Calculated properties

La3SbO7 in Cmcm by r2SCAN+rVV10 -> incompressibility 131 GPa
Ti2Ta3B6 in Cmmm, (101) surface by r²SCAN -> surface energy σ 3.32 J/m^2
Ta₂Mn₃Ge in P6₃/mmc by r²SCAN -> density 11.90 g/cm³, energy above the lowest-energy combination of other phases -11 meV/atom, cohesive energy 5.14 eV atom⁻¹, total DOS at the Fermi energy 0.75 per eV per atom
Sr₂₄GaSb₈O₃(BO₃)₇ in P6̄m2 by r2SCANh -> computed bandgap energy 2.90 eV
Sr8Ta15AsO48 in P1, (010) surface by r²SCAN -> surface energy σ 1.31 J/m^2
Cs₂AgNbS₄ in Fddd by r²SCAN -> r2SCAN electronic dielectric constant 3.76
δ′-NbN in P63/mmc, dilute Si solute by GGA-PBEsol -> solution energy of Si on the N site 3.86 eV, E_sol(Si_N) at the solubility limit 4.77 eV, volume change per Si atom substituting for N 11.7 Å^3
Heusler Ni₂NbSn by r²SCAN -> net spin moment 0.00 μB/atom
LuPt₂Cu₃ (112̄2) in P6/mmm by r2SCAN+rVV10 -> surface energy σ 2.10 J/m^2
In2SnTe in I-42d, (110) surface by r2SCAN+rVV10 -> surface energy σ 0.48 J/m^2
Mo₃NiB₃ (1 3 0) in Cmcm by BEEF-vdW, on RPBE's structures -> E_ads(H) from BEEF-vdW -0.85 eV, CO adsorption energy (BEEF-vdW) -1.97 eV, BEEF-vdW adsorption energy difference E_ads(H) − E_ads(CO) 1.12 eV
Ag₁₆Cd₇AuSi₈O₃₂ in P1 by r²SCAN -> density 6.59 g/cm³, energy above the lowest-energy combination of other phases 67 meV/atom, cohesive energy 4.33 eV atom⁻¹
Ca7Ge3N2 in I4/mmm by r²SCAN -> net spin moment 0.00 μB/atom
LaTiO₂N in I2₁2₁2₁ by an optimally tuned hybrid with spin-orbit coupling -> computed bandgap energy 2.14 eV
BaMg₂O₃ in Immm by G0W0 with the Bethe-Salpeter equation (from r2SCAN) -> lowest direct excitonic transition energy from G₀W₀ and the Bethe–Salpeter equation 5.28 eV
ilmenite-type MgSnO₃ in R3̄ by HSE06 (on a learned potential's structures, which DFT didn't relax again where its forces were small, with any size correction from that potential's own relaxations, and in HSE06's lattice) -> energy barrier for interstitial hydrogen migration in three dimensions with the HSE06 hybrid functional 0.742 eV